First-principles data

B3P2As (P3m1), neutral As vacancy, 24-atom cell, from the pure elements by DFT-PBEsol -> formation energy 4.93 eV
La2Pt3InSi4 (P-4m2), neutral V_Pt (5-fold site), relative to the pure elements, supercell of 30 atoms by SOGGA (remark: doubtful: it includes the strain energy of another functional's geometry) -> formation energy 2.83 eV
Sr6N2BiSb (Fm-3m), neutral Kr_i, relative to the pure elements, supercell of 30 atoms by DFT-r2SCAN -> formation energy 4.62 eV
Zr7As4 (P-1), neutral V_Zr (site 3 of 8), Zr-rich limit, 44-atom supercell by DFT-PBEsol -> formation energy 2.69 eV
CrAu3 (I4/mmm), neutral V_Au (site 2 of 2), Au-rich limit, 32-atom supercell by DFT-r2SCAN (remark: doubtful) -> formation energy 0.82 eV
La6BiSb3Te2 (P-1), neutral La vacancy (next to 3 Sb and 3 Te), 36-atom cell, from the pure elements by DFT (LDA) (remark: doubtful: it includes the strain energy of another functional's geometry) -> formation energy 3.35 eV
RuPtZnAl (F-43m), neutral V_Al, relative to the pure elements, supercell of 32 atoms by DFT-r2SCAN (remark: doubtful) -> formation energy 4.19 eV
Ta2V3Mo (R-3m), neutral Ta_V, relative to the pure elements, supercell of 24 atoms by DFT-r2SCAN -> formation energy 0.54 eV
MgPtAl5 (P4/mmm), neutral Mg_Pt, relative to the pure elements, supercell of 28 atoms by OFR2 (remark: doubtful: it includes the strain energy of another functional's geometry) -> formation energy 4.30 eV
InAl3As4 (I212121), neutral V_Al (site 1 of 3), relative to the pure elements, supercell of 32 atoms by PBEsol+D3(BJ) (remark: doubtful: it includes the strain energy of another functional's geometry) -> formation energy 3.93 eV
SrIrNiZn (R3m), neutral V_Sr, relative to the pure elements, supercell of 32 atoms by r2SCAN+rVV10 -> formation energy 3.13 eV
Pb4SnSeTe4 (I4mm), neutral V_Te (site 1 of 4), relative to the pure elements, supercell of 30 atoms by PET-MAD-S 1.6 (machine-learned potential) -> formation energy 2.35 eV
Y2Sc4Ge3O2 (I4/mmm), neutral V_O, relative to the pure elements, supercell of 33 atoms by DFT-HSE06 (remark: doubtful: it includes the strain energy of another functional's geometry) -> formation energy 6.61 eV
Ag3VS3Se (R3m), neutral Ag_i, relative to the pure elements, supercell of 32 atoms by DFT-PBEsol -> formation energy 0.87 eV
FeCoAl12 (Amm2), neutral V_Al (next to 9 Al and 2 Co), relative to the pure elements, supercell of 28 atoms by DFT-r2SCAN -> formation energy 0.74 eV
ZrRh6Ge4 (P-6m2), neutral Zr_Ge (9-fold site), relative to the pure elements, supercell of 33 atoms by PET-OMat-S (machine-learned potential) -> formation energy 0.74 eV
K2Na2SSe (P4mm), neutral V_K (13-fold site), relative to the pure elements, supercell of 24 atoms by PET-OMat-S (machine-learned potential) -> formation energy 2.37 eV
Hg3Zn2S5 (Cm), neutral S vacancy (site 4 of 5), 30-atom cell, from the pure elements by MACE-MPA-0 (machine-learned potential) -> formation energy 1.22 eV
KPbP (P63mc), neutral K_Pb, relative to the pure elements, supercell of 24 atoms by DFT-PBEsol -> formation energy 1.31 eV
Fe6CoGe (P4/mmm), neutral Ge-on-Co antisite, 32-atom cell, from the pure elements by DFT-r2SCAN -> formation energy 0.49 eV
Ba7Au2In2 (C2/m), neutral V_Ba (site 1 of 3), relative to the pure elements, supercell of 33 atoms by MS-PBEl (remark: doubtful: it includes the strain energy of another functional's geometry) -> formation energy 1.37 eV
Zr4RuPd (P4/mmm), neutral V_Ru, relative to the pure elements, supercell of 24 atoms by GAM -> formation energy 2.94 eV
MoIr3O8 (R-3), neutral V_O (next to 3 Ir), relative to the pure elements, supercell of 24 atoms by DFT-r2SCAN -> formation energy 3.87 eV
NbAgIn2 (P4/mmm), neutral Nb_i, relative to the pure elements, supercell of 32 atoms by MS-B86bl (remark: doubtful: it includes the strain energy of another functional's geometry) -> formation energy 4.50 eV
MnBi2Se4 (I41/amd), neutral Se-on-Bi antisite, 28-atom cell, from the pure elements by DFT-r2SCAN (remark: doubtful: it includes the strain energy of another functional's geometry) -> formation energy 2.35 eV
AgSnF6 (P-1), neutral V_Sn, relative to the pure elements, supercell of 32 atoms by DFT-PBEsol -> formation energy 10.42 eV
SnSi5N8 (Pm), neutral V_Si (site 2 of 5), relative to the pure elements, supercell of 28 atoms by DFT-PBEsol -> formation energy 7.25 eV
ThRu4P12 (Im-3), neutral V_P, relative to the pure elements, supercell of 34 atoms by GAM (remark: doubtful: it includes the strain energy of another functional's geometry) -> formation energy 2.77 eV
Ga8P3As2Sb3 (P3m1), neutral V_Ga (next to 4 P), relative to the pure elements, supercell of 48 atoms by rev-vdW-DF2 (remark: doubtful: it includes the strain energy of another functional's geometry) -> formation energy 3.54 eV
Ta4AlSi (P4/mcc), neutral B interstitial, 24-atom cell, from the pure elements by DFT-HSE06 (remark: doubtful: it includes the strain energy of another functional's geometry) -> formation energy 0.85 eV
W2Mo5 (I4/mmm), neutral Mo vacancy (next to 8 W), 35-atom cell, Mo-rich by PET-MAD-S 1.6 (machine-learned potential) -> formation energy 3.44 eV
ScPd14Zn (P4/mmm), neutral V_Pd (site 4 of 5), relative to the pure elements, supercell of 32 atoms by DFT-HSE06 (remark: doubtful: it includes the strain energy of another functional's geometry) -> formation energy 1.17 eV